Calculated properties

transition-state theory on rev-vdW-DF2//r²SCAN+rVV10 predicts that the etch step (*N)SiF3 + CH3F(g) → *N(CH3) + SiF4(g) (CH3F breaking the last Si-N back bond; once the site has reacted with 2 HF) on amorphous Si3N4 surface with 4.3 F/nm² and 4.3 NH/nm² (reaction site: Si, initial bonds to F: 1.57, 1.58 and 1.58 Å, to N: 1.67 Å, bond broken: 1.67 Å, cell area: 1.16 nm²) (remark: r2SCAN+rVV10 missed its lab check on barriers; its edge-sharing tetrahedra may be unusually reactive; one patch of a glass that a learned potential made; one site of one small amorphous model; the surface is metastable, as it has a lower form) has a log₁₀[r(1 Torr, 25 °C)/s⁻¹] for reaction from the gas phase (r per free site) of -35.4, a log₁₀[r(1 Torr, 250 °C)/s⁻¹] for reaction from the gas phase (r per free site) of -19.7, a log₁₀[r(1 Torr, 600 °C)/s⁻¹] for reaction from the gas phase (r per free site) of -11.1, a log₁₀[k(25 °C)/s⁻¹] for reaction from the adsorbed complex of -31.9, a log₁₀[k(250 °C)/s⁻¹] for reaction from the adsorbed complex of -13.7 and a log₁₀[k(600 °C)/s⁻¹] for reaction from the adsorbed complex of -3.9. transition-state theory on HSE06-D3(BJ)//r²SCAN+rVV10 gives the etch step (*Si)2(*SiH)Si(OH) + HBr(g) → (*Si)2(*SiH)SiBr + H2O(g) (HBr replacing OH) on Si(100)-(2×1) bearing one H and one OH per dimer, with the OH groups lined up along one side of the row (1.18 nm² surface cell) (remark: r2SCAN+rVV10 missed its lab check on barriers; a higher saddle may lie on the way; the saddle covers only a later part of the step; the surface is metastable, as it has a lower form) a log10 of the rate of passing over the activation barrier in s⁻¹ per available site, gas reactant at 1 Torr, 25 °C of 1.0, a log10 of the rate of passing over the activation barrier in s⁻¹ per available site, gas reactant at 1 Torr, 250 °C of 1.3, a log10 of the rate of passing over the activation barrier in s⁻¹ per available site, gas reactant at 1 Torr, 600 °C of 1.5, a log10 of the rate coefficient in s⁻¹ for crossing the activation barrier from the adsorbed state, 25 °C of 3.3, a log10 of the rate coefficient in s⁻¹ for crossing the activation barrier from the adsorbed state, 250 °C of 7.3 and a log10 of the rate coefficient in s⁻¹ for crossing the activation barrier from the adsorbed state, 600 °C of 9.4. transition-state theory on rev-vdW-DF2//r²SCAN+rVV10 gives the reaction AsH3(g) → AsH2* + H* (dissociative adsorption; AsH2 goes to the Ge atom and H to the P atom) at the two atoms of one dimer (bare Ge and bare P) on clean Ge(001) 2×1 (2.56 nm² surface cell) (remark: r2SCAN+rVV10 missed its lab check on barriers) a log10 of the gas-surface reaction rate in s⁻¹ per free site at a reactant gas pressure of 1 Torr and 300 °C of 1.1, a log10 of the gas-surface reaction rate in s⁻¹ per free site at a reactant gas pressure of 1 Torr and 400 °C of 1.3 and a log10 of the gas-surface reaction rate in s⁻¹ per free site at a reactant gas pressure of 1 Torr and 500 °C of 1.5. transition-state theory on r²SCAN+rVV10 gives the reaction O-Sn(tBu)(NMe2)2* + NH3 → O-Sn(tBu)(NH2)(NMe2)* + HNMe2 (co-reactant's ligand exchange; following O-H* + Sn(tBu)(NMe2)3 → O-Sn(tBu)(NMe2)2* + HNMe2; the grafted Sn is bonded to one O of the surface) on α-cristobalite SiO2(101) surface with 4.9 single silanol groups/nm² (1.63 nm² supercell) (remark: this method missed its lab check on barriers; a lower path may exist) a log10 of the pseudo-first-order rate constant (s⁻¹) for reaction of a free site with the gas at 1 Torr and 100 °C of -0.1, a log10 of the pseudo-first-order rate constant (s⁻¹) for reaction of a free site with the gas at 1 Torr and 200 °C of 0.3, a log10 of the pseudo-first-order rate constant (s⁻¹) for reaction of a free site with the gas at 1 Torr and 300 °C of 0.6, a log10 of the pseudo-first-order rate constant (s⁻¹) for reaction of a free site with the gas at 1 Torr and 400 °C of 0.7, a log10(kf/s⁻¹) at 100 °C starting from the adsorbed pre-reaction complex of 2.2 and a log10(kf/s⁻¹) at 200 °C starting from the adsorbed pre-reaction complex of 4.2. transition-state theory on rev-vdW-DF2//r²SCAN+rVV10 gives the etch step (*N)(*O)2SiF + HF(g) → (*N)(*O)SiF2 + *OH (HF breaking the Si-O back bond) on amorphous Si2N2O terminated with 1.7 NH2, 3.4 OH and 3.4 NH groups per nm² (Si with F at 1.59 Å, O at 1.62 and 1.62 Å and N at 1.70 Å in the initial state, 1.62 Å bond ruptured, 1.18 nm² per cell) (remark: r2SCAN+rVV10 missed its lab check on barriers; a higher saddle may lie on the way; its edge-sharing tetrahedra may be unusually reactive; one patch of a glass that a learned potential made; one site of one small amorphous model; the surface is metastable, as it has a lower form) a log₁₀[r(1 Torr, 250 °C)/s⁻¹] for reaction from the gas phase (r per free site) of -0.4, a log₁₀[r(1 Torr, 600 °C)/s⁻¹] for reaction from the gas phase (r per free site) of 0.8, a log₁₀[k(25 °C)/s⁻¹] for reaction from the adsorbed complex of -5.2, a log₁₀[k(250 °C)/s⁻¹] for reaction from the adsorbed complex of 2.5 and a log₁₀[k(600 °C)/s⁻¹] for reaction from the adsorbed complex of 6.7. transition-state theory on rev-vdW-DF2//r²SCAN+rVV10 predicts that the etch step (*Ge)2(*GeH)Ge• + SF4(g) → (*Ge)2(*GeH)GeF + SF3(g) (the dangling bond taking F from SF4) on Ge(100)-(2×1):H with one H per dimer atom (1.28 nm² surface cell) (remark: r2SCAN+rVV10 missed its lab check on barriers; semilocal DFT tends to lower or remove radicals' barriers) has a log₁₀[r(1 Torr, 25 °C)/s⁻¹] for reaction from the gas phase (r per free site) of 2.9, a log₁₀[r(1 Torr, 250 °C)/s⁻¹] for reaction from the gas phase (r per free site) of 2.5, a log₁₀[r(1 Torr, 600 °C)/s⁻¹] for reaction from the gas phase (r per free site) of 2.5, a log₁₀[k(25 °C)/s⁻¹] for reaction from the adsorbed complex of 7.0, a log₁₀[k(250 °C)/s⁻¹] for reaction from the adsorbed complex of 9.5 and a log₁₀[k(600 °C)/s⁻¹] for reaction from the adsorbed complex of 10.9. transition-state theory on r²SCAN+rVV10 gives the reaction H2(g) + CH3* → H* + CH4(g) (exchange with a surface group; the molecule's H atom bonds to the surface group's C atom, and the rest of the molecule stays on the surface) at a surface Ga atom on otherwise pristine GaP(110) surface (a neighbouring P is H-terminated, 1.25 nm² supercell) (remark: not checked against measurements) a log10 of the pseudo-first-order rate constant (s⁻¹) for reaction of a free site with the gas at 1 Torr and 400 °C of -5.9, a log10 of the pseudo-first-order rate constant (s⁻¹) for reaction of a free site with the gas at 1 Torr and 550 °C of -4.2 and a log10 of the pseudo-first-order rate constant (s⁻¹) for reaction of a free site with the gas at 1 Torr and 700 °C of -3.1. transition-state theory on HSE06-D3(BJ)//r²SCAN+rVV10 predicts that the ligand transfer F* + BCl3 → Cl* + BFCl2, which hands Cl to a top Zr atom (originally bonded to 5 F and 3 O; already with 1 Cl in place of as many F) on F-covered monoclinic ZrO2(-111), 18.0 F atoms/nm² (1.33 nm² surface cell) (remark: r2SCAN+rVV10 missed its lab check on barriers; a lower path may exist; a surface atom is also pulled from its site; the starting surface has a lower form; the surface is metastable, as it has a lower form) has a log10 of the rate of passing over the activation barrier in s⁻¹ per available site, gas reactant at 1 Torr, 150 °C of -4.2, a log10 of the rate of passing over the activation barrier in s⁻¹ per available site, gas reactant at 1 Torr, 250 °C of -3.2, a log10 of the rate of passing over the activation barrier in s⁻¹ per available site, gas reactant at 1 Torr, 350 °C of -2.6, a log10 of the rate coefficient in s⁻¹ for crossing the activation barrier from the adsorbed state, 150 °C of 1.0, a log10 of the rate coefficient in s⁻¹ for crossing the activation barrier from the adsorbed state, 250 °C of 2.9 and a log10 of the rate coefficient in s⁻¹ for crossing the activation barrier from the adsorbed state, 350 °C of 4.2. transition-state theory on rev-vdW-DF2//r²SCAN+rVV10 predicts that the etch step CH3Cl(g) → CH3 (near the surface, with no covalent bond to it) + Cl (on 3 Mo) (CH3Cl breaking its C-Cl bond) on monolayer MoS2 with top-side S vacancies at one per 16 top S sites (1.40 nm² surface cell) (remark: not checked against measurements) has a log₁₀[r(1 Torr, 25 °C)/s⁻¹] for reaction from the gas phase (r per free site) of -3.9, a log₁₀[r(1 Torr, 250 °C)/s⁻¹] for reaction from the gas phase (r per free site) of -1.2, a log₁₀[r(1 Torr, 600 °C)/s⁻¹] for reaction from the gas phase (r per free site) of 0.5, a log₁₀[k(25 °C)/s⁻¹] for reaction from the adsorbed complex of 0.9, a log₁₀[k(250 °C)/s⁻¹] for reaction from the adsorbed complex of 5.2 and a log₁₀[k(600 °C)/s⁻¹] for reaction from the adsorbed complex of 7.5. transition-state theory on r²SCAN+rVV10 gives the reaction C2H4(g) → C2H4* (addition to dangling bonds; one C atom bonds to each site) at two top atoms that face each other across a trough (bare Ge and bare Ge) on otherwise H-covered Si(110) (1.25 nm² cell) (remark: this method missed its lab check on barriers) a log10 of the gas-surface reaction rate in s⁻¹ per free site at a reactant gas pressure of 1 Torr and 400 °C of 3.1, a log10 of the gas-surface reaction rate in s⁻¹ per free site at a reactant gas pressure of 1 Torr and 600 °C of 2.9, a log10 of the gas-surface reaction rate in s⁻¹ per free site at a reactant gas pressure of 1 Torr and 800 °C of 2.8, a log10 of the gas-surface reaction rate in s⁻¹ per free site at a reactant gas pressure of 1 Torr and 1000 °C of 2.8, a lg(k/s⁻¹), adsorbed state → TS, at 400 °C of 11.6 and a lg(k/s⁻¹), adsorbed state → TS, at 600 °C of 11.8. transition-state theory on rev-vdW-DF2//r²SCAN+rVV10 gives the reaction AsH3(g) + Cl* → AsH2* + HCl(g) (exchange with a surface group; the molecule's H atom bonds to the surface group's Cl atom, and the rest of the molecule stays on the surface) at a surface Ga atom on otherwise clean GaAs(111)A-2x2 (with an H-terminated As neighbour, 1.66 nm² supercell) (remark: not checked against measurements; the products lie above the transition state) a log10 of the gas-surface reaction rate in s⁻¹ per free site at a reactant gas pressure of 1 Torr and 400 °C of -3.0, a log10 of the gas-surface reaction rate in s⁻¹ per free site at a reactant gas pressure of 1 Torr and 550 °C of -1.9, a log10 of the gas-surface reaction rate in s⁻¹ per free site at a reactant gas pressure of 1 Torr and 700 °C of -1.2, a lg(k/s⁻¹), adsorbed state → TS, at 400 °C of 4.0, a lg(k/s⁻¹), adsorbed state → TS, at 550 °C of 5.5 and a lg(k/s⁻¹), adsorbed state → TS, at 700 °C of 6.5. transition-state theory on ωB97M-V//r²SCAN+rVV10 with a CCSD(T) cluster correction gives the reaction H(g) + CH3* → CH4(g) (abstraction by a radical) at a surface C atom on otherwise hydrogen-terminated diamond(111) (with an H-terminated C neighbour, 0.88 nm² supercell) (remark: r2SCAN+rVV10 missed its lab check on barriers) a log10 of the gas-surface reaction rate in s⁻¹ per free site at a reactant gas pressure of 1 Torr and 700 °C of -1.6, a log10 of the gas-surface reaction rate in s⁻¹ per free site at a reactant gas pressure of 1 Torr and 900 °C of -0.4 and a log10 of the gas-surface reaction rate in s⁻¹ per free site at a reactant gas pressure of 1 Torr and 1100 °C of 0.5. transition-state theory on r²SCAN+rVV10 gives the ligand transfer F* + SiCl3(CH3) → Cl* + SiFCl2(CH3), which hands Cl to a top Al atom (originally bonded to 4 F and 2 O) on AlOF in amorphous form (1.39 nm² surface cell) (remark: this method missed its lab check on barriers; one site of one small amorphous model; the barrier may be largely the molecule's release from another site; the starting site has a lower form) a log10 of the rate of passing over the activation barrier in s⁻¹ per available site, gas reactant at 1 Torr, 150 °C of -5.6, a log10 of the rate of passing over the activation barrier in s⁻¹ per available site, gas reactant at 1 Torr, 250 °C of -4.4, a log10 of the rate of passing over the activation barrier in s⁻¹ per available site, gas reactant at 1 Torr, 350 °C of -3.6, a log10 of the rate coefficient in s⁻¹ for crossing the activation barrier from the adsorbed state, 150 °C of -0.9, a log10 of the rate coefficient in s⁻¹ for crossing the activation barrier from the adsorbed state, 250 °C of 1.6 and a log10 of the rate coefficient in s⁻¹ for crossing the activation barrier from the adsorbed state, 350 °C of 3.3. transition-state theory on ωB97M-V//r²SCAN+rVV10 predicts that the ligand transfer F* + SiBr4 → Br* + SiFBr3, which hands Br to a top Sc atom (originally bonded to 5 F) on 5-fold site on the ScF3(100) surface (1.62 nm² surface cell) (remark: r2SCAN+rVV10 missed its lab check on barriers) has a log10 of the rate of passing over the activation barrier in s⁻¹ per available site, gas reactant at 1 Torr, 250 °C of 4.2, a log10 of the rate of passing over the activation barrier in s⁻¹ per available site, gas reactant at 1 Torr, 350 °C of 3.6, a log10 of the rate coefficient in s⁻¹ for crossing the activation barrier from the adsorbed state, 150 °C of 9.6, a log10 of the rate coefficient in s⁻¹ for crossing the activation barrier from the adsorbed state, 250 °C of 10.0 and a log10 of the rate coefficient in s⁻¹ for crossing the activation barrier from the adsorbed state, 350 °C of 10.3.